- orthorhombic MgCaSrAsSb (space group #36), (100)-oriented surface, thickness t = 6.7 Å: HSE06 average nearest-neighbor distance 2.803 Å, film thickness t from the outermost nuclear positions 4.815 Å, shortest interatomic distance d_min 2.563 Å
- Zn4Pd5Pt4, (110)-oriented slab, slab thickness of about 14 Å, indexed in the ordered cell, Pt atoms nearest the surface replaced with Au: PBEsol average nearest-neighbor distance 2.601 Å, thickness excluding van der Waals radii 13.10 Å, nearest-neighbor distance between a substituted site and the rest of the film 2.629 Å
- orthorhombic AlCuNi (space group #63), (001)-oriented surface, thickness t = 7.6 Å: r2SCAN average nearest-neighbor distance 2.436 Å, film thickness t from the outermost nuclear positions 5.808 Å, shortest interatomic distance d_min 2.398 Å
- BaCaAu2 (space group Fm-3m), (110) surface, 8.0 Å film: r2SCAN average nearest-neighbor distance 3.184 Å, film thickness t from the outermost nuclear positions 5.847 Å, shortest interatomic distance d_min 3.113 Å
- InAl3N2P2 (space group P3m1), (11-20) surface, 8.8 Å film: PBEsol average nearest-neighbor distance 2.044 Å, film thickness t from the outermost nuclear positions 8.429 Å, shortest interatomic distance d_min 1.812 Å
- tetragonal Cu4Au5Ge (space group #123), (101)-oriented surface, thickness t = 9.2 Å: PBEsol average nearest-neighbor distance 2.597 Å, film thickness t from the outermost nuclear positions 8.263 Å, shortest interatomic distance d_min 2.520 Å
- tetragonal ordered Ta0.5Nb2.5W (space group #139), (100)-oriented surface, thickness t = 6.9 Å: r2SCAN average nearest-neighbor distance 2.759 Å, film thickness t from the outermost nuclear positions 4.583 Å, shortest interatomic distance d_min 2.696 Å
- monoclinic W2TaS3Se3 (space group #8), 2D sheet, 3 monolayers: r²SCAN+D3(BJ) average nearest-neighbor distance 2.454 Å, thickness excluding van der Waals radii 15.68 Å, mean interlayer distance 6.226 Å
- powellite (calcium molybdate), (101)-oriented surface, thickness t = 14.2 Å: HSE06 average nearest-neighbor distance 1.860 Å, film thickness t from the outermost nuclear positions 13.30 Å, shortest interatomic distance d_min 1.730 Å
- trigonal ordered Hf1.5Zr0.5BiP (space group #156), (11-20)-oriented surface, thickness t = 9.5 Å: r2SCAN average nearest-neighbor distance 2.605 Å, film thickness t from the outermost nuclear positions 8.544 Å, shortest interatomic distance d_min 2.456 Å
- orthorhombic PtLa2As (space group #63), (110)-oriented surface, thickness t = 8.1 Å: r2SCAN average nearest-neighbor distance 2.900 Å, film thickness t from the outermost nuclear positions 7.119 Å, shortest interatomic distance d_min 2.841 Å
- PdSc2Si2, (100)-oriented slab, slab thickness of about 13 Å, indexed in the ordered cell, Sc atoms nearest the surface replaced with Mg: PBEsol average nearest-neighbor distance 2.559 Å, thickness excluding van der Waals radii 11.46 Å, nearest-neighbor distance between a substituted site and the rest of the film 2.793 Å
- hexagonal InV4C2As (space group #187), (11-20)-oriented surface, thickness t = 7.6 Å: r2SCAN average nearest-neighbor distance 2.149 Å, film thickness t from the outermost nuclear positions 6.980 Å, shortest interatomic distance d_min 1.894 Å
- orthorhombic Cu2SiSe3 (space group #36), (100)-oriented surface, thickness t = 17.2 Å: HSE06 average nearest-neighbor distance 2.307 Å, film thickness t from the outermost nuclear positions 15.55 Å, shortest interatomic distance d_min 2.226 Å
- monoclinic Al6CuRu2 (space group #12), (100)-oriented surface, thickness t = 12.5 Å: r2SCAN average nearest-neighbor distance 2.563 Å, film thickness t from the outermost nuclear positions 11.25 Å, shortest interatomic distance d_min 2.485 Å
- MgRh2, (10-10) film, about 13 Å thick, with Cd for the outermost Mg: PBEsol average nearest-neighbor distance 2.630 Å, thickness excluding van der Waals radii 11.82 Å, nearest-neighbor distance between a substituted site and the rest of the film 2.873 Å
- orthorhombic Li2CsSb (space group #59), (100)-oriented surface, thickness t = 14.3 Å: HSE06 average nearest-neighbor distance 2.939 Å, film thickness t from the outermost nuclear positions 12.60 Å, shortest interatomic distance d_min 2.618 Å
- tetragonal IrSc2Mg (space group #123), (110)-oriented surface, thickness t = 4.4 Å: r2SCAN average nearest-neighbor distance 2.709 Å, film thickness t from the outermost nuclear positions 2.354 Å, shortest interatomic distance d_min 2.633 Å
- KMnTe2 (space group I-4m2), (100) surface, 6.4 Å film: PBEsol average nearest-neighbor distance 2.769 Å, film thickness t from the outermost nuclear positions 4.840 Å, shortest interatomic distance d_min 2.404 Å
- La3Ba, (11-20)-oriented slab, t ≈ 11 Å, outermost Ba atoms replaced with Ca: PBEsol average nearest-neighbor distance 3.523 Å, thickness excluding van der Waals radii 10.13 Å, nearest-neighbor distance between a substituted site and the rest of the film 3.787 Å
- In5AgLa6, (010)-oriented slab, ~8 Å thick ({110} of the parent cubic lattice), outermost In replaced by Sn: PBEsol average nearest-neighbor distance 3.316 Å, thickness excluding van der Waals radii 5.665 Å, nearest-neighbor distance between a substituted site and the rest of the film 3.304 Å
- InAl4As2Sb3 (space group Cm), (010) surface, 8.5 Å film: HSE06 average nearest-neighbor distance 2.545 Å, film thickness t from the outermost nuclear positions 7.404 Å, shortest interatomic distance d_min 2.424 Å
- tetragonal TiAg2MgS4 (space group #82), (100)-oriented surface, thickness t = 14.1 Å: HSE06 average nearest-neighbor distance 2.332 Å, film thickness t from the outermost nuclear positions 14.48 Å, shortest interatomic distance d_min 2.168 Å
- rhombohedral AlGa2La4 (space group #166), (10-11)-oriented surface, thickness t = 13.3 Å: r2SCAN average nearest-neighbor distance 3.089 Å, film thickness t from the outermost nuclear positions 12.40 Å, shortest interatomic distance d_min 2.969 Å
- tetragonal CuAuNi2 (space group #119), (100)-oriented surface, thickness t = 3.7 Å: PBEsol average nearest-neighbor distance 2.447 Å, film thickness t from the outermost nuclear positions 2.388 Å, shortest interatomic distance d_min 2.387 Å
- trigonal Ni2PdCo (space group #156), (11-20)-oriented surface, thickness t = 3.9 Å: PBEsol average nearest-neighbor distance 2.336 Å, film thickness t from the outermost nuclear positions 2.797 Å, shortest interatomic distance d_min 2.159 Å
- monoclinic AsP3 (space group #8), 2D sheet, 1 monolayer: r²SCAN+D3(BJ) average nearest-neighbor distance 2.273 Å, thickness excluding van der Waals radii 1.334 Å, unit-cell edge length a 3.341 Å, unit-cell parameter b 5.786 Å
- tetragonal Co4LaCaP4 (space group #123), (101)-oriented surface, thickness t = 3.5 Å: r2SCAN average nearest-neighbor distance 2.289 Å, film thickness t from the outermost nuclear positions 3.832 Å, shortest interatomic distance d_min 2.108 Å
- monoclinic PtSn2VS8 (space group #8), 2D sheet, 1 monolayer: r²SCAN+D3(BJ) average nearest-neighbor distance 2.426 Å, thickness excluding van der Waals radii 2.999 Å, unit-cell edge length a 3.551 Å, unit-cell parameter b 12.06 Å
- BaZnGe, (11-20) film, about 9 Å thick, with Ca for the outermost Ba: PBEsol average nearest-neighbor distance 2.699 Å, thickness excluding van der Waals radii 6.521 Å, nearest-neighbor distance between a substituted site and the rest of the film 3.207 Å
- Heusler GaNi2Zr, (110)-oriented surface, thickness t = 10.7 Å: r2SCAN average nearest-neighbor distance 2.543 Å, film thickness t from the outermost nuclear positions 8.839 Å, shortest interatomic distance d_min 2.491 Å
- SrIrZn2 (space group R-3m), (11-20) surface, 4.3 Å film: r2SCAN average nearest-neighbor distance 2.582 Å, film thickness t from the outermost nuclear positions 2.702 Å, shortest interatomic distance d_min 2.425 Å